Calculated properties

At the PET-OMat-S (machine-learned potential) level, the (110) Al$_5$NiCo$_2$Ir$_2$ surface (space group P2/m) (film thickness 5.3 Å) shows a surface formation energy of 2.4 J m-2.
At the PET-OMat-S (machine-learned potential) level, the (10$\bar{1}$0) Au$_2$Pt surface (space group P$\bar{3}$m1) (film thickness 12.2 Å) shows a surface formation energy of 1.0 J m-2.